{"formula": "Cl5 K2 Pr1", "sg": "Pnma, No. 62", "xc": "r2SCAN+rVV10", "bulk modulus K [GPa]": 24}
{"formula": "B4 Ir1 Y1", "sg": "I4/mmm, No. 139", "xc": "r2SCAN meta-GGA", "cell volume per atom [Å3/atom]": 11.0}
{"formula": "In1 Mg1 Pt1 Sc1", "sg": "F4̄3m, No. 216", "xc": "r2SCAN meta-GGA", "cell volume per atom [Å3/atom]": 18.8}
{"formula": "Cr4 La1 Se8", "sg": "R3̄m, No. 166", "xc": "r2SCAN meta-GGA", "relative change in magnetic moment per unit volumetric strain, (dM/M)/(dV/V)": 0.32, "K [GPa]": 46.6}
{"formula": "Ca1 F7 Ta1", "sg": "P2₁/m, No. 11", "xc": "r2SCAN meta-GGA", "first-order pressure coefficient of the electronic gap [meV/GPa]": -1.6, "calculated band gap volume deformation potential [eV]": 0.11, "calculated volume deformation potential of the minimum direct band gap [eV]": -0.32, "K [GPa]": 64.7}
{"formula": "KCo2ScF8", "sg": "C2/m", "xc": "r2SCAN+U", "net magnetization [μB per atom]": 0.00}
{"formula": "Cr(NH₃)₂HP₂O₇·3H₂O", "sg": "P1̄, No. 2", "xc": "r2SCAN+U+rVV10", "Pugh's ductility index (B/G)": 1.82, "compressional wave velocity [km/s]": 4.51, "transverse acoustic velocity [km/s]": 2.54, "mean sound velocity vm [km/s]": 2.83, "Debye temperature θD [K]": 409, "amorphous limit of the lattice thermal conductivity [W/(m·K)]": 1.3}
{"formula": "In1 Rh1 Tb1", "sg": "P6̄2m, No. 189", "xc": "r2SCAN meta-GGA", "occupation n_5d per Tb atom": 2.0, "Tb 5d-band center vs. EF (occupied states) [eV]": -2.35, "occupation n_4d per Rh atom": 8.5, "Rh 4d-band center vs. EF (occupied states) [eV]": -2.23, "occupation n_5s per In atom": 1.1, "In 5s-band center vs. EF (occupied states) [eV]": -5.98}
{"formula": "Fe2 Pd5 Pt2", "sg": "C2/m, No. 12", "xc": "r2SCAN meta-GGA", "G [GPa]": 67.1, "tensile modulus [GPa]": 181, "Poisson ratio (ν)": 0.35, "density [g/cm^3]": 13.1, "K [GPa]": 199, "universal anisotropy": 1.2}
{"formula": "Ca1 Ga2 Pd4 Y1", "sg": "P6̄m2, No. 187", "xc": "r2SCAN meta-GGA", "remark": "metallic, and in good metals electrons carry most of the heat", "electronic contribution to the thermal conductivity at room temperature (Wiedemann–Franz law) [W/(m·K)]": 47, "Pugh's ductility index (B/G)": 2.59, "compressional wave velocity [km/s]": 4.16, "transverse acoustic velocity [km/s]": 2.10, "mean sound velocity vm [km/s]": 2.35, "Debye temperature θD [K]": 263, "amorphous limit of the lattice thermal conductivity [W/(m·K)]": 0.65}
{"formula": "Cu1 O3 Y1", "sg": "Pnma, No. 62", "xc": "r2SCAN meta-GGA", "first-order pressure coefficient of the electronic gap [meV/GPa]": -5.1, "calculated band gap volume deformation potential [eV]": 0.66, "K [GPa]": 129}
{"formula": "C1 Gd5 Ge3", "sg": "P6₃/mcm, No. 193", "xc": "r2SCAN meta-GGA", "density of electronic states at εF [per eV per atom]": 0.63}
{"formula": "Br1 Cl7 Pu3", "sg": "P3m1, No. 156", "xc": "r2SCAN+rVV10", "average QTAIM charge of Pu [e]": 1.88, "average QTAIM charge of Br [e]": -0.67, "average QTAIM charge of Cl [e]": -0.71}
{"formula": "Ca1 Co2 In9", "sg": "P6/mmm, No. 191", "xc": "r2SCAN meta-GGA", "average QTAIM charge of Ca [e]": 1.43, "average QTAIM charge of Co [e]": -0.52, "average QTAIM charge of In [e]": -0.04}
{"formula": "MnNb2O6", "sg": "Pbcn", "xc": "r2SCAN+U", "VB1–VB2 splitting in the spin channel of the VBM [eV]": 0.00}
{"formula": "Al3 Cu1 Ge2 Y3", "sg": "P6̄2m, No. 189", "xc": "r2SCAN meta-GGA", "occupation n_4s per Ge atom": 1.3, "Ge 4s-band center vs. EF (occupied states) [eV]": -9.00, "occupation n_4p per Ge atom": 3.0, "Ge 4p-band center vs. EF (occupied states) [eV]": -2.92}